Computed values

Calculations on TaSeS3 in P-1 with r2SCAN+rVV10 yield a hole effective mass in the heaviest direction of 6.08 m_e, a splitting between the top two valence bands at the VBM of 1.95 eV, a smallest splitting between the lowest and next conduction bands near the conduction band minimum of 0.42 eV and a minimum direct VB1–VB2 splitting near the VBM of 1.45 eV. Calculations on In2Te3Se2 in C2/m with r2SCAN+rVV10 yield a hole effective mass in the heaviest direction of 11.78 m_e, a splitting between the top two valence bands at the VBM of 0.49 eV, a smallest splitting between the lowest and next conduction bands near the conduction band minimum of 0.50 eV, a minimum splitting between the top two valence bands near the VBM of 0.22 eV and a mean in-plane effective mass of holes mh* of 0.53 m_e. With r2SCAN+rVV10, we obtain for In2CaTe4 in R-3m (remark: or more) a hole effective mass in the heaviest direction of 50 m_e. With r2SCAN+rVV10, we obtain for PbSnS2 in R3m a hole effective mass in the heaviest direction of 0.14 m_e, a splitting between the top two valence bands at the VBM of 2.60 eV, a smallest splitting between the lowest and next conduction bands near the conduction band minimum of 1.34 eV, a minimum splitting between the top two valence bands near the VBM of 2.49 eV and a largest effective mass of either carrier type along any direction of 0.21 m_e. Calculations on YLi3N2 in P-3m1 with r2SCAN yield a hole effective mass in the heaviest direction of 2.44 m_e, a splitting between the top two valence bands at the VBM of 0.09 eV, a smallest splitting between the lowest and next conduction bands near the conduction band minimum of 3.69 eV, a minimum splitting between the top two valence bands near the VBM of 0.00 eV, an abs(Ec↑ − Ec↓) of 0.00 eV and an abs(Ev↑ − Ev↓) of 0.00 eV. Calculations on Pb2SeI2 in R-3m with r2SCAN+rVV10 yield a hole effective mass in the heaviest direction of 0.719 m_e, a splitting between the top two valence bands at the VBM of 1.09 eV and an electron DOS effective mass m*_DOS (limited) of 0.34 m_e. With r2SCAN, we obtain for InOI in Pmmn a hole effective mass in the heaviest direction of 42.53 m_e, a splitting between the top two valence bands at the VBM of 0.19 eV, a smallest splitting between the lowest and next conduction bands near the conduction band minimum of 2.10 eV, a minimum splitting between the top two valence bands near the VBM of 0.00 eV, an abs(Ec↑ − Ec↓) of 0.00 eV and an abs(Ev↑ − Ev↓) of 0.00 eV. With r2SCAN+rVV10, we obtain for AgSbI4 in P2/m a hole effective mass in the heaviest direction of 13.5 m_e, a splitting between the top two valence bands at the VBM of 0.45 eV, a smallest splitting between the lowest and next conduction bands near the conduction band minimum of 0.66 eV, a minimum splitting between the top two valence bands near the VBM of 0.27 eV, a largest effective mass of either carrier type along any direction of 13.5 m_e and a max(m*_DOS,e, m*_DOS,h) of 2.89 m_e. With r2SCAN, we obtain for IrBiTe in Pca21 a hole effective mass in the heaviest direction of 0.49 m_e, a splitting between the top two valence bands at the VBM of 0.68 eV, a smallest splitting between the lowest and next conduction bands near the conduction band minimum of 0.00 eV, a minimum splitting between the top two valence bands near the VBM of 0.32 eV and a r2SCAN n-type Fermi surface complexity factor Nv*K* of 2.5. With r2SCAN, we obtain for NaSbSe2 in C2/c a hole effective mass in the heaviest direction of 0.84 m_e, a splitting between the top two valence bands at the VBM of 0.67 eV, a smallest splitting between the lowest and next conduction bands near the conduction band minimum of 0.00 eV, a minimum splitting between the top two valence bands near the VBM of 0.60 eV and a largest effective mass of either carrier type along any direction of 4.70 m_e. Calculations on double perovskite AgRb2SbCl6 with r2SCAN yield a hole effective mass in the heaviest direction of 0.454 m_e, a splitting between the top two valence bands at the VBM of 1.31 eV, a largest effective mass of either carrier type along any direction of 0.45 m_e and a max(m*_DOS,e, m*_DOS,h) of 1.23 m_e. With r2SCAN, we obtain for Li5PaO5 in C2/m a hole effective mass in the heaviest direction of 5.70 m_e, a splitting between the top two valence bands at the VBM of 0.29 eV, a smallest splitting between the lowest and next conduction bands near the conduction band minimum of 0.63 eV, a minimum splitting between the top two valence bands near the VBM of 0.09 eV, an abs(Ec↑ − Ec↓) of 0.00 eV and an abs(Ev↑ − Ev↓) of 0.00 eV. With r2SCAN+rVV10, we obtain for MgLa2O4 in Cmce a hole effective mass in the heaviest direction of 9.01 m_e, a splitting between the top two valence bands at the VBM of 0.07 eV, a smallest splitting between the lowest and next conduction bands near the conduction band minimum of 0.84 eV and a minimum splitting between the top two valence bands near the VBM of 0.00 eV. With r2SCAN, we obtain for Ga2InLuO6 in Cm a hole effective mass in the heaviest direction of 6.03 m_e, a splitting between the top two valence bands at the VBM of 0.13 eV, a smallest splitting between the lowest and next conduction bands near the conduction band minimum of 3.04 eV, a minimum splitting between the top two valence bands near the VBM of 0.03 eV, an abs(Ec↑ − Ec↓) of 0.00 eV and an abs(Ev↑ − Ev↓) of 0.00 eV. With r2SCAN+rVV10, we obtain for ordered AgI0.75Br0.25 in Pm-3m a hole effective mass in the heaviest direction of 0.49 m_e, a splitting between the top two valence bands at the VBM of 0.00 eV, a smallest splitting between the lowest and next conduction bands near the conduction band minimum of 0.48 eV, a minimum splitting between the top two valence bands near the VBM of 0.00 eV, a largest effective mass of either carrier type along any direction of 0.49 m_e and a max(m*_DOS,e, m*_DOS,h) of 1.51 m_e. With r2SCAN+rVV10, we obtain for half-Heusler ScNiBi in F-43m a hole effective mass in the heaviest direction of 0.38 m_e, a splitting between the top two valence bands at the VBM of 0.00 eV, a smallest splitting between the lowest and next conduction bands near the conduction band minimum of 1.48 eV, a minimum splitting between the top two valence bands near the VBM of 0.00 eV, an average effective mass of the heavier carrier of 0.73 m_e and a contrast between the preferred directions of electrons and holes of 1.0. Calculations on Tl2Pb2Ge2O7 in P-3m1 with r2SCAN yield a hole effective mass in the heaviest direction of 3.40 m_e, a splitting between the top two valence bands at the VBM of 0.33 eV, a smallest splitting between the lowest and next conduction bands near the conduction band minimum of 1.35 eV, a minimum splitting between the top two valence bands near the VBM of 0.00 eV, an abs(Ec↑ − Ec↓) of 0.00 eV and an abs(Ev↑ − Ev↓) of 0.00 eV. Calculations on RuMg2H6 in Fm-3m with r2SCAN yield a hole effective mass in the heaviest direction of 8.69 m_e, a splitting between the top two valence bands at the VBM of 0.41 eV, a smallest splitting between the lowest and next conduction bands near the conduction band minimum of 2.38 eV, a minimum splitting between the top two valence bands near the VBM of 0.00 eV and a p-type Fermi surface complexity factor Nv*K* of 8.9. With r2SCAN, we obtain for OsSbS in P21/c a hole effective mass in the heaviest direction of 1.67 m_e, a m*_DOS,h of 2.05 m_e, a splitting between the top two valence bands at the VBM of 0.36 eV, a minimum splitting between the top two valence bands near the VBM of 0.00 eV and a largest effective mass of either carrier type along any direction of 2.60 m_e. With r2SCAN+rVV10, we obtain for ZrSrN2 in R-3m a hole effective mass in the heaviest direction of 1.08 m_e, a splitting between the top two valence bands at the VBM of 0.00 eV, a smallest splitting between the lowest and next conduction bands near the conduction band minimum of 4.32 eV, a minimum splitting between the top two valence bands near the VBM of 0.00 eV and an electron DOS effective mass m*_DOS (limited) of 0.77 m_e. With r2SCAN+rVV10, we obtain for Zn2SeCl2 in C2 a hole effective mass in the heaviest direction of 4.50 m_e, a splitting between the top two valence bands at the VBM of 0.00 eV, a smallest splitting between the lowest and next conduction bands near the conduction band minimum of 1.18 eV, a minimum splitting between the top two valence bands near the VBM of 0.00 eV, an abs(Ec↑ − Ec↓) of 0.00 eV and an abs(Ev↑ − Ev↓) of 0.00 eV. Calculations on HgAsO3 in P-31m with r2SCAN yield a hole effective mass in the heaviest direction of 1.92 m_e, a splitting between the top two valence bands at the VBM of 0.94 eV, a smallest splitting between the lowest and next conduction bands near the conduction band minimum of 3.65 eV, a minimum splitting between the top two valence bands near the VBM of 0.75 eV, an abs(Ec↑ − Ec↓) of 0.00 eV and an abs(Ev↑ − Ev↓) of 0.00 eV. With r2SCAN, we obtain for CrAgGeS4 in Pm (remark: or more) a hole effective mass in the heaviest direction of 50 m_e. Calculations on HfAgRbTe3 in P21/m with r2SCAN+rVV10 yield a hole effective mass in the heaviest direction of 5.09 m_e, a splitting between the top two valence bands at the VBM of 0.38 eV, a smallest splitting between the lowest and next conduction bands near the conduction band minimum of 0.20 eV, a minimum splitting between the top two valence bands near the VBM of 0.27 eV, an average effective mass of the heavier carrier of 0.61 m_e and a contrast between the preferred directions of electrons and holes of 5.4. Calculations on 2H-CdI2 in P-3m1 with r2SCAN+rVV10 yield a hole effective mass in the heaviest direction of 2.45 m_e, a splitting between the top two valence bands at the VBM of 0.26 eV, a smallest splitting between the lowest and next conduction bands near the conduction band minimum of 2.52 eV, a minimum splitting between the top two valence bands near the VBM of 0.00 eV and an average in-plane electron effective mass of 0.43 m_e. With a calculation of effective masses (r2SCAN on HSE06+D3's structure, without spin-orbit coupling), we obtain for ZrNCl in R-3m a hole effective mass in the heaviest direction of 1.06 m_e, a m*_DOS,h of 0.95 m_e, a splitting between the top two valence bands at the VBM of 1.67 eV and a minimum splitting between the top two valence bands near the VBM of 1.50 eV. With r2SCAN, we obtain for BeGeO3 in C2/m (remark: or more) a hole effective mass in the heaviest direction of 50 m_e. With r2SCAN, we obtain for FeN in F-43m a hole effective mass in the heaviest direction of 0.68 m_e, a splitting between the top two valence bands at the VBM of 0.82 eV, a smallest splitting between the lowest and next conduction bands near the conduction band minimum of 0.77 eV, a minimum splitting between the top two valence bands near the VBM of 0.60 eV, an abs(Ec↑ − Ec↓) of 0.00 eV and an abs(Ev↑ − Ev↓) of 0.00 eV. With r2SCAN+rVV10, we obtain for MnCl3 in Cc a hole effective mass in the heaviest direction of 13.2 m_e, a splitting between the top two valence bands at the VBM of 0.69 eV, a smallest splitting between the lowest and next conduction bands near the conduction band minimum of 0.00 eV and a minimum splitting between the top two valence bands near the VBM of 0.48 eV. With r2SCAN, we obtain for pyrostilpnite (Ag3SbS3) a hole effective mass in the heaviest direction of 2.00 m_e, a splitting between the top two valence bands at the VBM of 0.32 eV, a smallest splitting between the lowest and next conduction bands near the conduction band minimum of 0.15 eV, a minimum splitting between the top two valence bands near the VBM of 0.00 eV, an abs(Ec↑ − Ec↓) of 0.00 eV and an abs(Ev↑ − Ev↓) of 0.00 eV. With r2SCAN+rVV10, we obtain for LiH3Se2 in C2/m a hole effective mass in the heaviest direction of 12.92 m_e, a splitting between the top two valence bands at the VBM of 0.42 eV, a smallest splitting between the lowest and next conduction bands near the conduction band minimum of 0.31 eV, a minimum splitting between the top two valence bands near the VBM of 0.00 eV, an abs(Ec↑ − Ec↓) of 0.00 eV and an abs(Ev↑ − Ev↓) of 0.00 eV. Calculations on CdSiP2 in I-42d with r2SCAN yield a hole effective mass in the heaviest direction of 0.56 m_e, a splitting between the top two valence bands at the VBM of 0.28 eV, a smallest splitting between the lowest and next conduction bands near the conduction band minimum of 0.65 eV, a minimum splitting between the top two valence bands near the VBM of 0.21 eV, an abs(Ec↑ − Ec↓) of 0.00 eV and an abs(Ev↑ − Ev↓) of 0.00 eV. Experiment gives CdSiP2 (I-42d) a hole mass of 0.7 m_e (chalcopyrite).